orthorhombic Bi24Nb2O41 in P222 | r2SCAN | net magnetic moment 0.00 μB per atom
orthorhombic dysprosium indate | r2SCAN (remark: 4f moments left out) | net magnetic moment 0.00 μB per atom
Nd2Cu2Hg in Cmmm | r2SCAN (remark: 4f moments left out) | net magnetic moment 0.00 μB per atom
orthorhombic TaCuAl in Amm2 | r2SCAN | net magnetic moment 0.00 μB per atom
orthorhombic Ba3GeO4 in Pmn21 | HSE06 | net magnetic moment 0.00 μB per atom
tetragonal Sr2AlSbO6 in I4/m | r²SCAN+rVV10 | net magnetic moment 0.00 μB per atom
tetragonal lead bismuth oxybromide in I4mm | r2SCAN | net magnetic moment 0.00 μB per atom
Ni5Zn2Sb in I4/mmm | r2SCAN | net magnetic moment 0.00 μB per atom
Mn2CrO4 in C2/c | r2SCAN | net magnetic moment 0.00 μB per atom [experiment: Mn2CrO4 (spinel): saturation moment per atom = 0.154 μB]
monoclinic Sr4Zn3Ge in C2/m | r2SCAN | net magnetic moment 0.00 μB per atom
trigonal Tl2PbS2 in P-3m1 | r2SCAN | net magnetic moment 0.00 μB per atom
La2PbGe2 in Cmmm | r²SCAN+rVV10 | net magnetic moment 0.00 μB per atom